DFT results

Formula	Symmetry	System	Theory	Result
WC-type NTa	-	Ti substitutional on Ta (Ti_Ta), 1 of 18 replaced	r2SCAN	lattice parameter a 2.933 Å; lattice constant c 2.876 Å; average bond length at the dopant site (6 nearest neighbors) 2.224 Å; relative change in mean atomic volume -0.468 %
Ge4Se2SnTe3	No. 160	(11-20) surface, 8.3-Å-thick slab	HSE12	computed bandgap energy 1.1 eV